| crystal | system | theory | remark | result |
|---|---|---|---|---|
| hydroxylated α-cristobalite SiO₂(101) (single silanols, 4.9 OH/nm²) | band of the antisymmetric C-H stretch of CH3 bonded to N (the lower in wavenumber of 2 such; 5 modes per cell) at the reacting site after the step B-O-H* + Hf(NMe2)4 → B-O-Hf(NMe2)3* + HNMe2 (earlier: BCl3 binds at O-H and loses Cl as HCl, then H2O replaces the grafted group's Cl with OH, releasing HCl (twice)), slab model with a cell area of 1.6 nm² | rev-vdW-DF2 | the product may have lower forms | mean length of the stretching bonds 1.110 Å |
| La₂O₃(0001) (hexagonal, hydroxylated, 10.0 OH/nm²) | band of the antisymmetric La-O stretch of O bonded to Hf and three La (mixed with the Hf-O stretch of OH bonded to Hf and two La; skeletal bend at La bonded to eight O; one mode per cell) at the reacting site after the step O-H* + HfCl4 → O-HfCl3* + HCl, slab model with a cell area of 1.2 nm² | rev-vdW-DF2 | one of several forms of this termination; the product may have lower forms | mean length of the stretching bonds 2.490 Å |
| bare InP(110) surface with no adsorbates | band of the Mo-P stretch of P bonded to three In and Mo (mixed with the motion of the slab's own bonds; one mode per cell) at the reacting site after the step MoO2Cl2 → MoO2Cl* + Cl*, slab model with a cell area of 1.5 nm² | rev-vdW-DF2 | the product may have lower forms | mean length of the stretching bonds 2.354 Å |
| clean Rh(111) surface | band of the Rh-O stretch of O bonded to Mo and Rh (2 modes per cell) at the reacting site before the step MoO2Cl* → MoO2* + Cl* (earlier: MoO2Cl2 dissociates at its bond to Cl), slab model with a cell area of 1.0 nm² | r2SCAN+rVV10 | - | mean length of the stretching bonds 2.104 Å; Cartesian force constant between the bond's two atoms (along the bond) 5.0 eV/Å² |
| Ru(0001) with 0.25 ML of O in hcp hollows, (2×2) | band of the C-C stretch of CH3 bonded to C (mixed with the skeletal bend at C bonded to three C and Pt; skeletal bend at Pt bonded to seven C and two Ru; one mode per cell) at the reacting site after the step Pt(MeCp)Me3 → Pt(MeCp)Me2* + Me*, slab model with a cell area of 1.0 nm² | rev-vdW-DF2 | the product may have lower forms | mean length of the stretching bonds 1.491 Å |
| clean Ir(111) surface | band of the symmetric C-H stretch of CH2 bonded to C and Zn (one mode per cell) at the reacting site after the step ZnEt2 → ZnEt* + Et*, slab model with a cell area of 1.0 nm² | DFT-PBEsol | the product may have lower forms | mean length of the stretching bonds 1.105 Å |
| hydroxylated monoclinic HfO2(-111), with 2.3 terminal OH and 2.3 bridging OH per nm² | band of the Hf-O stretch of OH bonded to two Hf (mixed with the bend of OH bonded to two Hf; the higher in wavenumber of 2 such; one mode per cell) at the reacting site before the step O-HfCl3* + H2O → O-HfCl2(OH)* + HCl (earlier: HfCl4 binds at O-H and loses Cl as HCl), 1.3 nm² cell | DFT-PBEsol | - | mean length of the stretching bonds 2.046 Å |
| (0001)-oriented α-Al₂O₃ with a hydroxylated surface (15.3 bridging OH sites/nm²) | band of the O-H stretch of hydrogen-bonded OH bonded to two Al (the lower in wavenumber of 2 such; one mode per cell) at the reacting site after the step O-H* + (O)2MoF4* → (O)3MoF3* + HF (earlier: MoF6 binds at O-H and loses F as HF, then the grafted group loses F as HF to another O-H), slab model with a cell area of 1.4 nm² | rev-vdW-DF2 | the product may have lower forms | mean length of the stretching bonds 0.984 Å |
| AlN(10-10), with one OH on each top Al and one H on each top N | band of the antisymmetric N-C stretch of CH3 bonded to N (3 modes per cell) at the reacting site after the step O-H* + Hf(NMe2)4 → O-Hf(NMe2)3* + HNMe2, 0.9 nm² cell | DFT-PBEsol | the product may have lower forms | mean length of the stretching bonds 1.443 Å |
| β-Si₃N₄(0001) with OH and NH coverages of 6.0 and 6.0 nm⁻² | band of the N-H stretch of weakly hydrogen-bonded NH bonded to two Si (one mode per cell) at the reacting site after the step O-H* + HfCl4 → O-HfCl3* + HCl, slab model with a cell area of 1.5 nm² | DFT-PBEsol | the product may have lower forms | mean length of the stretching bonds 1.028 Å |
| pristine Si(100) in the p(2×2) asymmetric-dimer structure | band of the Si-Cl stretch of Cl bonded to Si (one mode per cell) at the reacting site before the step HfCl3* → HfCl2* + Cl* (earlier: HfCl4 dissociates at its bond to Cl), slab model with a cell area of 1.2 nm² | r2SCAN+rVV10 | - | mean length of the stretching bonds 2.074 Å; Cartesian force constant between the bond's two atoms (along the bond) 13.7 eV/Å² |
| amorphous InGaZnO₄ with a surface OH density of 6.9 nm⁻² | band of the antisymmetric Si-O stretch of O bonded to Ga and Si (mixed with the Ga-O stretch of O bonded to Ga and Si; one mode per cell) at the reacting site after the step O-H* + O-SiH2(NHtBu)* → (O)2SiH2* + tBuNH2 (earlier: SiH2(NHtBu)2 binds at O-H and loses NHtBu as tBuNH2), slab model with a cell area of 1.2 nm² | DFT-PBEsol | one small patch, and a learned potential made the glass; the product may have lower forms | mean length of the stretching bonds 1.641 Å |
| clean Al(111) surface | band of the Al-C stretch of C bonded to Al and O (one mode per cell) at the reacting site after the step Mo(CO)6 → Mo(CO)5* + CO*, slab model with a cell area of 1.1 nm² | DFT-PBEsol | the product may have lower forms | mean length of the stretching bonds 2.003 Å |
| clean Mo(110) surface | band of the symmetric Si-C stretch of CH3 bonded to Mo and Si (one mode per cell) at the reacting site before the step Cl* + SiMe3* → SiMe3Cl (earlier: SiMe3Cl dissociates at its bond to Cl), slab model with a cell area of 1.1 nm² | rev-vdW-DF2 | - | mean length of the stretching bonds 1.928 Å |
| Si₀.₅Ge₀.₅(100) surface with OH on the dimer Si and H on the dimer Ge, in a zigzag pattern along each row | band of the Si-O stretch of OH bonded to Si (mixed with the bend of OH bonded to Si; motion of the slab's own bonds; the lower in wavenumber of 2 such; 2 modes per cell) at the reacting site before the step O-H* + Hf(NMe2)4 → O-Hf(NMe2)3* + HNMe2, slab model with a cell area of 1.2 nm² | rev-vdW-DF2 | one random arrangement of the alloy | mean length of the stretching bonds 1.677 Å |